Q: What does PBE0-D3(BJ)/SMD//B3LYP-D4 give for the aqueous cleavage of the In-O bond of In(OH)2(H2O)-OIn(OH)2(H2O) (a cluster model of In2O3) by acid hydrolysis with H3O⁺ (3 further explicit waters, etchant at 1 mol/L, hydrolysis) (remark: this method missed its lab check; the change with temperature is unreliable; the metal has fewer neighbors than in many solids, so may react far more easily than its film; the metal may hold too few waters; ωB97M-V's barriers on metals are below measured ones; forms with a further bridge, which can be much lower, were left out)?
A: The log10 of the pseudo-first-order Eyring rate constant per bond in s⁻¹ at 80 °C and 1 mol/L etchant is 6.0 and the log10 of the pseudo-first-order Eyring rate constant per bond in s⁻¹ at 160 °C and 1 mol/L etchant is 7.4.

Q: What does r2SCAN ΔSCF on r2SCAN+rVV10 geometries give for an N atom (in C9H24N3Zr; bonded to 2 C and Zr) of the adsorbed product of the step Zr(NEtMe)4 → Zr(NEtMe)3* + NEtMe* on pristine TiN(100) (coverage 0.86 per nm²) (remark: not checked against measurements; the product may have lower forms; the hole is probably overscreened in this small cell)?
A: The core-level N 1s binding-energy shift (relative to N bonded to 2 C and Zr in gaseous Zr(NEtMe)4, after adding the adsorbate-free surface's work function) is -1.09 eV and the final-state (screening) part of the N 1s shift (relative to N bonded to 2 C and Zr in gaseous Zr(NEtMe)4, after adding the adsorbate-free surface's work function) is -1.71 eV.